With PBEsol, we obtain for MgGa2Se4 (Fd-3m) a ΔH_f of -0.65 eV per atom. With LDA, we obtain for tetragonal YSc2Ba (#123) (remark: doubtful: it includes the strain energy of another functional's geometry) a ΔH_f of 0.30 eV per atom. With r2SCAN, we obtain for Ag2Zn4AlSi (P-6m2) a ΔH_f of 0.24 eV per atom. Calculations on monoclinic RbPI6 (#12) with PBEsol yield a ΔH_f of -0.52 eV per atom. With PBEsol, we obtain for Rb2Ra2O3 (C2/m) a ΔH_f of -1.76 eV per atom. Calculations on FrOsF6 (R-3m) with r²SCAN+rVV10 yield a ΔH_f of -2.42 eV per atom. Calculations on tetragonal Cu4Ag (#87) with PET-OMAD-S (machine-learned potential) yield a ΔH_f of 0.06 eV per atom. Calculations on tetragonal AgPtTi4 (#123) with PET-OMat-S (machine-learned potential) yield a ΔH_f of -0.37 eV per atom. With PET-OMAD-S (machine-learned potential), we obtain for LaZn4Ag2 (I4/mmm) a ΔH_f of -0.25 eV per atom. With HSE06, we obtain for NaAcSbH (P-6m2) a ΔH_f of -0.78 eV per atom. Calculations on trigonal Pt2NbSe3Te3 (#156) with rVV10 yield a ΔH_f of -0.33 eV per atom. Calculations on Ti2MoSi (P42/mmc) with PET-OMAD-S (machine-learned potential) yield a ΔH_f of -0.52 eV per atom. With HSE06, we obtain for MgScCuSn (F-43m) a ΔH_f of -0.30 eV per atom. With LDA, we obtain for CaZn2GeSi (I-4m2) a ΔH_f of -0.29 eV per atom. With PBEsol, we obtain for triclinic ordered SbTeSe0.25S0.75 (#1) a ΔH_f of -0.13 eV per atom. With PBEsol, we obtain for monoclinic Ta2InLuO8 (#8) a ΔH_f of -2.80 eV per atom. With SevenNet-0 (machine-learned potential), we obtain for monoclinic Ni2Pt2W (#12) (remark: doubtful: it relaxed to a cell whose proportions differ from the given one's by over 8%) a ΔH_f of -0.30 eV per atom. Calculations on tetragonal Tl2CuPS2 (#119) with WC yield a ΔH_f of -0.07 eV per atom. Calculations on rhombohedral Mg2AsH (#166) with PET-OMat-S (machine-learned potential) yield a ΔH_f of -0.21 eV per atom. With PBEsol, we obtain for VPd2Pt (P4/mmm) a ΔH_f of -0.33 eV per atom. With r2SCAN, we obtain for orthorhombic GaB2As2Sb (#44) a ΔH_f of 0.09 eV per atom. With PBEsol, we obtain for BaCdGa2Al (I-4m2) a ΔH_f of -0.40 eV per atom. Calculations on BiSb3Se2Te4 (R3m) with r²SCAN+D3(BJ) yield a ΔH_f of -0.23 eV per atom. Calculations on tetragonal ordered BaCa4Zn0.5Cd0.5 (#139) with r2SCAN yield a ΔH_f of -0.07 eV per atom.